{"compound": "adsorbate-free Al(111)", "system": "Cl atom (bonded to W) of intact adsorbed WCl5, coverage 0.91 per nm²", "method": "RPBE ΔSCF on r²SCAN+rVV10 geometries", "remark": "its lab check passed, but had no case like this; may be in another magnetic state; a charge-transfer final state, so the main line may lie higher", "core-level Cl 2p3/2 binding energy (from the Fermi level, calibrated to one measured line) [eV]": 197.29}
{"compound": "wurtzite GaN", "system": "substitutional B impurity at the Ga site adjacent to a substitutional Li impurity at the Ga site, charge -1, spin 1/2, about C1 symmetry, nucleus: Ga with 4 N at 1.92 to 2.02 Å, 2.02 Å from the atom with the most spin", "method": "DFT-HSE06", "remark": "the isotropic part lacks core polarization", "principal ⁶⁹Ga hyperfine value (smallest in size) [MHz]": -82.7, "principal ⁶⁹Ga hyperfine value (middle in size) [MHz]": -87.7, "principal ⁶⁹Ga hyperfine value (largest in size) [MHz]": -93.0}
{"compound": "gaseous IrCp(NMe3)", "system": "name: (cyclopentadienyl)(trimethylamine)iridium", "method": "G0W0@ωB97X-D3(BJ)//ωB97X-D3(BJ)", "remark": "not checked against measurements", "binding energy of occupied level 7 (counted from the highest, with levels of like energy grouped) [eV]": 8.9, "binding energy of occupied level 8 (counted from the highest, with levels of like energy grouped) [eV]": 9.3, "binding energy of occupied level 9 (counted from the highest, with levels of like energy grouped) [eV]": 9.7, "binding energy of occupied level 10 (counted from the highest, with levels of like energy grouped) [eV]": 11.3, "binding energy of occupied level 11 (counted from the highest, with levels of like energy grouped) [eV]": 12.5, "binding energy of occupied level 12 (counted from the highest, with levels of like energy grouped) [eV]": 12.9}
{"compound": "one fluorine atom introduced into the amorphous Ti37Al27C36 structure", "system": "mean over cells, most stable site half filled in equilibrium with ideal F2 gas", "method": "DFT-r2SCAN", "remark": "not checked against measurements; a site's energy may be too low, if the glass itself settled; a cell of the glass isn't fully settled; a most stable site has a host atom moved to another place, and a lower one may have been missed; the glass itself settled at a site, which makes this unsure; a learned potential made the glass", "log10 of the gas pressure in bar (25 °C)": -130.2, "log10 of the gas pressure in bar (100 °C)": -102.3, "log10 of the gas pressure in bar (400 °C)": -53.1}
{"compound": "monoclinic ZrO2", "system": "substitutional Cl impurity at the O site adjacent to a substitutional Ga impurity at the Zr site, charge +1, spin 1/2, on the O site with 3 Zr at a mean 2.09 Å, about C1 symmetry, nucleus: Ga with 4 O at 1.89 to 2.07 Å and 1 Cl at 2.34 Å, part of the defect, 2.57 Å from the atom with the most spin", "method": "DFT-HSE06", "remark": "this charge is never the stable one; the isotropic part lacks core polarization", "isotropic ⁶⁹Ga hyperfine coupling a [MHz]": -28.2, "axial ⁶⁹Ga hyperfine coupling b (A∥ = a + 2b) [MHz]": 0.70}
{"compound": "fragmentation of surface-bound Mo(NH2)I4 into surface-bound MoI4 and NH2 on the (001) face of beta-Mo2N terminated by molybdenum and nitrogen", "method": "r²SCAN+rVV10//rev-vdW-DF2", "remark": "the same calculation in rev-vdW-DF2 missed its lab check; close to its periodic image, so may depend on the cell's size; only an estimate, as no saddle converged; a reactant or product has no intact minimum; further bonds break past the saddle", "activation barrier from the adsorbed reactant [eV]": 0.73}
{"compound": "Au", "space_group": "Fm-3m", "system": "La on a lattice site", "method": "PBEsol on r²SCAN geometries", "remark": "not checked against measurements", "solution energy (against bulk La) [eV]": -1.74}
{"compound": "surface reaction acac* → CH3C(O)CHC(CH2)O* + H* on Ni2Al3(10-11), Al termination", "system": "acac: acetylacetonate", "method": "r²SCAN+rVV10//rev-vdW-DF2", "remark": "not checked against measurements", "reaction energy (each species adsorbed separately) [eV]": -0.73}
{"compound": "β-Si3N4", "space_group": "P63/m", "system": "Al on Si's site next to a vacancy of N, on the N site with 3 Si neighbours at a mean 1.73 Å, net spin 0 μB at charge +2 and 1 μB at charge +1", "method": "DFT-r2SCAN", "remark": "a lower electronic state was found; one charge is never the lowest (negative U); such values missed their lab check", "relaxation energy (charge +2, from the geometry of charge +1) [eV]": 1.60, "Huang Rhys factor (charge +2, from the geometry of charge +1)": 54, "effective phonon energy (charge +2, along the +2/+1 configuration coordinate) [meV]": 27, "relaxation energy (charge +1, from the geometry of charge +2) [eV]": 2.19, "Huang Rhys factor (charge +1, from the geometry of charge +2)": 59, "effective phonon energy (charge +1, along the +2/+1 configuration coordinate) [meV]": 34}
{"compound": "tetragonal (P42/nmc) HfO2 with Mg on 3.12% of the cation sites, compensating vacancies on 1.56% of the O sites and uncompensated vacancies on 3.12% of the O sites", "system": "stress-free, one quasi-random Hf31MgO61 cell", "method": "DFT-HSE06", "remark": "not checked against measurements; the tetragonal cell is distorted, and is tetragonal only on average", "shortest edge of the pseudocubic cell [Å]": 5.066, "middle edge of the pseudocubic cell [Å]": 5.076, "longest edge of the pseudocubic cell [Å]": 5.186}
{"compound": "Al(OH)2(H2O)–PH2 + H3O⁺(aq) (Al–P acid hydrolysis, AlP cluster model)", "system": "3 further explicit waters, etchant at 1 mol/L, hydrolysis", "method": "r²SCAN-D4/SMD//B3LYP-D4", "remark": "this method missed its lab check; in ωB97M-V/SMD it lies below a neighboring minimum, so is no barrier from that side; includes the metal's uptake of water; the metal may hold too few waters", "Gibbs energy of the second transition state relative to the separated reactants (Al-P breaks, 25 °C) [kJ/mol]": -69.2}
{"compound": "amorphous indium-gallium oxide (1:1 In:Ga)", "system": "O atom (neighbours Ga at 1.89 Å (which has 5 O), Ga at 1.89 Å (4 O), In at 2.10 Å (5 O)), defect-free, quenched sample 6, 1 eV broadening, energy scale calibrated to ZnO's measured peak", "method": "r²SCAN with half a core hole", "remark": "such values missed their lab check; a learned potential made the glass", "onset of the O K-edge absorption (where the cross-section reaches 0.25 Mb) [eV]": 531.93, "centroid of the O K-edge absorption (over 528 to 548 eV) [eV]": 538.93, "peak energy of the O K-edge absorption (1st of 2 peaks) [eV]": 534.7, "peak energy of the O K-edge absorption (2nd of 2 peaks) [eV]": 538.4}
{"compound": "hydrogen-terminated germanium (110) with one Ge-H bond per top-layer atom", "system": "etch step (*Ge)(*GeH)Ge(OH)2 + H2O(g) + NH3(g) → (*Ge)Ge(OH)3 + *GeH2 + NH3(g) (H2O breaking the Ge-Ge chain bond, with NH3 as the proton's relay; once the site has reacted with 1 H2O), 1.36 nm² cell", "method": "r²SCAN+rVV10", "length of the new Ge-O bond in the product [Å]": 1.80, "length of the new Ge-H bond in the product [Å]": 1.52}
{"compound": "reaction Rh(MeCp)(chd)* → Rh(cyclo[C(CH2)CHCHCHCH])(chd)* + H* on Rh(211) precovered with 11.2 H per nm²", "system": "1.78 nm² cell, chd: 1,3-cyclohexadiene", "method": "harmonic transition-state theory on rev-vdW-DF2", "remark": "this method missed its lab check on clean surfaces' barriers; the saddle has no imaginary mode on a rigid slab; may be too fast, as any rise to the separated fragments isn't counted", "log10 of the reaction probability per collision from the gas (300 °C, if the layer doesn't block it)": 0.0}
{"compound": "Pr-doped, O-deficient tetragonal HfO2 (P42/nmc) with Pr on 6.25% of cation sites and compensating vacancies on 1.56% of O sites", "system": "stress-free, one quasi-random Hf30Pr2O63 cell", "method": "HSE06 on r²SCAN+rVV10 geometries", "remark": "not checked against measurements; the tetragonal cell is distorted, and is tetragonal only on average; 4f levels left out", "highest filled level relative to the polar Pca21 phase's (aligned at the anions) [eV]": -0.03, "lowest empty level relative to the polar Pca21 phase's (aligned at the anions) [eV]": 0.95}
{"compound": "amorphous gallium-zinc oxide (1:1 Ga:Zn)", "system": "Zn atom (bonded to 4 O; 2.65 Å from the defect) at interstitial H (charge -1; as a hydroxyl; nearest metals Ga at 2.4 Å, Ga at 2.6 Å, Zn at 2.7 Å, Ga at 2.8 Å and Ga at 2.8 Å)", "method": "DFT-r2SCAN", "remark": "not checked against measurements; a learned potential made the glass; metals trap two of the electrons; without the cell's charged background, about 0.2 eV higher per unit of positive charge; with the core hole its sign may differ", "initial-state Zn 1s binding-energy shift (relative to its element's mean in the defect-free film) [eV]": 0.19, "initial-state Zn 1s binding-energy shift (relative to the same atom without the defect) [eV]": 0.08}
{"compound": "single Pb atom on Se-deficient freestanding monolayer 1T-PtSe2, with a closest pair of Se atoms removed from the top and bottom surfaces", "system": "where it lands, in a periodic sheet of 46 atoms", "method": "HSE06+rVV10 on r²SCAN+rVV10 geometries", "highest filled level relative to the vacuum (on the atom's side) [eV]": -5.51, "lowest empty level relative to the vacuum (on the atom's side) [eV]": -4.74}
{"compound": "rocksalt MgO", "system": "substitutional Zr impurity at the Mg site, charge 0, spin 1, about D4h symmetry, nucleus: Zr with 6 O at 2.21 to 2.28 Å, part of the defect and with the most spin", "method": "DD-PBE0 on HSE06 geometries", "net spin on the atom (in its Voronoi cell) [electrons]": 1.323}
{"compound": "ordered In0.5Al0.5P", "space_group": "P-4m2", "system": "substitutional Pt impurity at the Al site", "method": "DFT-r2SCAN", "Bader charge of the Pt atom (defect charge +2) [e]": -0.23, "Bader charge of the Pt atom (defect charge 0) [e]": -0.22, "Bader charge of the Pt atom (defect charge -2) [e]": -0.37}
{"compound": "amorphous indium-zinc oxide (1:2 In:Zn)", "system": "O atom (bonded to 2 In and 2 Zn; 3.51 Å from the defect) at an O vacancy (charge 0; the missing O was bonded to 1 In and 3 Zn; nearest metals Zn at 1.6 Å, In at 1.6 Å, Zn at 2.2 Å, Zn at 2.8 Å and In at 3.3 Å)", "method": "LAK on r²SCAN geometries", "remark": "such values missed their lab check; a learned potential made the glass; it may ionize in a larger cell", "quadrupole coupling C_Q of ¹⁷O [MHz]": -2.62}
{"compound": "F-terminated α-cristobalite SiO2(101) (4.9 F/nm²)", "system": "N atom (bonded to 2 C and Zr; one of 3 alike) of intact adsorbed Zr(NMe2)4, coverage 0.61 per nm²", "method": "r²SCAN ΔSCF on r²SCAN+rVV10 geometries", "remark": "its lab check passed, but had no case like this; at best metastable, as a reacted form is lower", "core-level N 1s binding energy (from the vacuum level of the adsorbate-free surface, calibrated to one measured line) [eV]": 403.53}
{"compound": "diamond cubic Si", "space_group": "Fd-3m", "system": "Sb on a lattice site adjacent to a Si self-interstitial, net spin 0 μB at charge +1 and 1 μB at charge 0, in a metastable form at charge +1 and 0", "method": "DD-r²SCAN", "remark": "such values missed their lab check", "vertical emission energy if radiative (electron capture at charge +1) [eV]": 0.23, "vertical photoionization energy (electron release from charge 0) [eV]": 0.38, "vertical emission energy if radiative (hole capture at charge 0) [eV]": 0.77, "vertical photoionization energy (hole release from charge +1) [eV]": 0.92}
{"compound": "the aqueous cleavage of the Si-O bond of Si(OSiH3)F2-OSiH3 (a cluster model of SiO2) by F⁻", "system": "4 further explicit waters, etchant at 1 mol/L, an alternative to the lowest path found, associative path", "method": "PBE0-D3(BJ)/SMD//B3LYP-D4", "remark": "this method missed its lab check", "Gibbs energy barrier at 25 °C (largest rise from the reactants or any minimum reached first) [kJ/mol]": 48.6}
{"compound": "the reaction CH3NC(CH3)(O)NCH3* → CH3NC(CH3)O* + CH3N* on Cu(111)", "method": "RPBE//rev-vdW-DF2", "activation barrier from the adsorbed reactant [eV]": 0.29}